[harmonic transition-state theory on RPBE//rev-vdW-DF2] the reaction Hf(CH3O)(MeCp)2(CH3)* → Hf(MeCp)2(CH3)* + CH3O* on Si-terminated HfSi(210) (axes b < c < a) (remark: DFT didn't follow the whole path; the reactant is unbound in this method, so this means little): base-10 logarithm of the forward reaction rate constant in s⁻¹ at 200 °C = 7.9, base-10 logarithm of the forward reaction rate constant in s⁻¹ at 300 °C = 8.7, base-10 logarithm of the forward reaction rate constant in s⁻¹ at 400 °C = 9.3
[harmonic transition-state theory on r²SCAN+rVV10//rev-vdW-DF2] reaction Ir(MeCp)(cod)* → Ir(MeCp)* + cod* on Ir(111) precovered with 5.6 NH per nm², 1.61 nm² cell, cod: 1,5-cyclooctadiene (remark: the same calculation in rev-vdW-DF2 missed its lab check on clean surfaces' barriers; the layer has a lower arrangement that the search missed; the search may have missed a lower arrangement of the layer; the path may rise further; only an estimate, as no saddle converged; may be too fast, as any rise to the separated fragments isn't counted): base-10 logarithm of the forward reaction rate constant in s⁻¹ at 200 °C = -10.5, base-10 logarithm of the forward reaction rate constant in s⁻¹ at 300 °C = -6.2, base-10 logarithm of the forward reaction rate constant in s⁻¹ at 400 °C = -3.2, log10 of the probability of reaction per impinging gas molecule at 300 °C, provided the layer does not block it = -13.1
[harmonic transition-state theory on rev-vdW-DF2] CF₂C(O)CC(CF₃)O* dissociating to CF₂C(O)CC(CF₂)O* + F* on Al/Cu-terminated η2-CuAl(001) (b < c < a) (remark: this method missed its lab check on barriers): base-10 logarithm of the forward reaction rate constant in s⁻¹ at 200 °C = 8.5, base-10 logarithm of the forward reaction rate constant in s⁻¹ at 300 °C = 9.3, base-10 logarithm of the forward reaction rate constant in s⁻¹ at 400 °C = 9.8, log10 of the site-normalized backward rate constant in s⁻¹ at unit coverages, 300 °C = -2.7
[harmonic transition-state theory on RPBE//rev-vdW-DF2] the reaction Hf(NH3)Cl* → Hf(NH2)Cl* + H* on Hf/N-terminated HfN(100) (remark: the barrier may be too low, as DFT didn't follow the whole path): base-10 logarithm of the forward reaction rate constant in s⁻¹ at 200 °C = 9.7, base-10 logarithm of the forward reaction rate constant in s⁻¹ at 300 °C = 10.2, base-10 logarithm of the forward reaction rate constant in s⁻¹ at 400 °C = 10.5, log10 of the site-normalized backward rate constant in s⁻¹ at unit coverages, 300 °C = -3.9
[harmonic transition-state theory on optB88-vdW//rev-vdW-DF2] the reaction SiH4* + F* → SiH3* + HF* on Si-terminated MnP-type RhSi(011) (axes b < a < c) precovered with 10.1 F per nm², 1.58 nm² cell (remark: the same calculation in rev-vdW-DF2 missed its lab check on clean surfaces' barriers; the surface itself rearranges; the layer rearranges into a lower form than its reference; an adsorbed state may be short-lived; it may split as it lands; the layer has a lower arrangement that the search missed; the barrier may be too high, as the path starts above the reactants' lowest state; may include a further rebuilding of the surface): log10 of the forward rate constant in site⁻¹ s⁻¹ at 200 °C and unit coverages = -13.6, log10 of the forward rate constant in site⁻¹ s⁻¹ at 300 °C and unit coverages = -9.0, log10 of the forward rate constant in site⁻¹ s⁻¹ at 400 °C and unit coverages = -5.7
[harmonic transition-state theory on optB88-vdW//rev-vdW-DF2] surface reaction HCOOH_ads → COOH_ads + H_ads on Ru(0001) with 5.9 × 10¹⁴ cm⁻² of preadsorbed Cl, simulation cell of 1.02 nm² in the surface plane (remark: the same calculation in rev-vdW-DF2 missed its lab check on clean surfaces' barriers): base-10 logarithm of the forward reaction rate constant in s⁻¹ at 200 °C = 4.5, base-10 logarithm of the forward reaction rate constant in s⁻¹ at 300 °C = 5.8, base-10 logarithm of the forward reaction rate constant in s⁻¹ at 400 °C = 6.8, log10 of the site-normalized backward rate constant in s⁻¹ at unit coverages, 300 °C = 3.9
[harmonic transition-state theory on rev-vdW-DF2] SiH₃CH₃* → SiH₂CH₃* + H* on Ni/Si-terminated NiSi(111) with 1.9 Me-amd per nm², 1.54 nm² cell, Me-amd: N,N'-dimethylacetamidinate (remark: this method missed its lab check on clean surfaces' barriers; the search may have missed a lower arrangement of the layer): base-10 logarithm of the forward reaction rate constant in s⁻¹ at 200 °C = 7.5, base-10 logarithm of the forward reaction rate constant in s⁻¹ at 300 °C = 8.2, base-10 logarithm of the forward reaction rate constant in s⁻¹ at 400 °C = 8.7, log10 of the probability of reaction per impinging gas molecule at 300 °C, provided the layer does not block it = -3.8
[harmonic transition-state theory on RPBE//rev-vdW-DF2] cleavage of H from cyclo[CCHCH₂CH₂CHCHCHCH]*, yielding cyclo[CCHCH₂CHCHCHCHCH]* and H*, on the (101) facet of Al/Cu-terminated θ-CuAl₂ (remark: the barrier may be too low, as DFT didn't follow the whole path): base-10 logarithm of the forward reaction rate constant in s⁻¹ at 200 °C = -0.3, base-10 logarithm of the forward reaction rate constant in s⁻¹ at 300 °C = 2.1, base-10 logarithm of the forward reaction rate constant in s⁻¹ at 400 °C = 3.8, log10 of the site-normalized backward rate constant in s⁻¹ at unit coverages, 300 °C = 3.1
[harmonic transition-state theory on rev-vdW-DF2] the reaction AlCpI2* → AlI2* + (Cp)* on Al-terminated D023-ZrAl3(110) (remark: this method missed its lab check on barriers): base-10 logarithm of the forward reaction rate constant in s⁻¹ at 200 °C = 8.5, base-10 logarithm of the forward reaction rate constant in s⁻¹ at 300 °C = 9.2, base-10 logarithm of the forward reaction rate constant in s⁻¹ at 400 °C = 9.7, log10 of the site-normalized backward rate constant in s⁻¹ at unit coverages, 300 °C = 7.8, log10 of the reactive sticking coefficient at 300 °C = 0.0
[harmonic transition-state theory on r²SCAN+rVV10//rev-vdW-DF2] elementary step MoF₅* → MoF₄* + F* on Si-terminated MoSi₂(112) (tetragonal phase) at an initial F* coverage of 14.5 nm⁻², simulation cell of 1.24 nm² in the surface plane (remark: the same calculation in rev-vdW-DF2 missed its lab check on clean surfaces' barriers; the surface itself rearranges; the layer rearranges into a lower form than its reference; an adsorbed state may be short-lived; it may split as it lands; the layer has a lower arrangement that the search missed; counts from the reactant's rearranged layer; the top may be too high, as its layer is in a higher form than the reactant's; may include a further rebuilding of the surface; may be too fast, as any rise to the separated fragments isn't counted): base-10 logarithm of the forward reaction rate constant in s⁻¹ at 200 °C = 0.2, base-10 logarithm of the forward reaction rate constant in s⁻¹ at 300 °C = 2.0, base-10 logarithm of the forward reaction rate constant in s⁻¹ at 400 °C = 3.2
[harmonic transition-state theory on optB88-vdW//rev-vdW-DF2] the reaction Ni(Me-amd)2* → Ni(Me-amd)* + Me-amd* on Al/Ni-terminated NiAl(110) precovered with 11.0 H per nm², 1.64 nm² cell, Me-amd: N,N'-dimethylacetamidinate (remark: the same calculation in rev-vdW-DF2 missed its lab check on clean surfaces' barriers; the barrier may be far too high, as the path may not begin at the reactant's lowest pose; may be too fast, as any rise to the separated fragments isn't counted): base-10 logarithm of the forward reaction rate constant in s⁻¹ at 200 °C = 0.1, base-10 logarithm of the forward reaction rate constant in s⁻¹ at 300 °C = 2.5, base-10 logarithm of the forward reaction rate constant in s⁻¹ at 400 °C = 4.2, log10 of the probability of reaction per impinging gas molecule at 300 °C, provided the layer does not block it = 0.0
[harmonic transition-state theory on r²SCAN+rVV10//rev-vdW-DF2] the reaction SiH2I2* → SiHI2* + H* on Si-terminated NbSi2(10-12) precovered with 16.3 F per nm², 1.53 nm² cell (remark: the same calculation in rev-vdW-DF2 missed its lab check on clean surfaces' barriers; the surface itself rearranges; it may split as it lands; the layer has a lower arrangement that the search missed; the layer rearranges into a higher form than its reference, and a lower one may exist; may include a further rebuilding of the surface; only an estimate, as no saddle converged): base-10 logarithm of the forward reaction rate constant in s⁻¹ at 200 °C = -10.8, base-10 logarithm of the forward reaction rate constant in s⁻¹ at 300 °C = -6.6, base-10 logarithm of the forward reaction rate constant in s⁻¹ at 400 °C = -3.7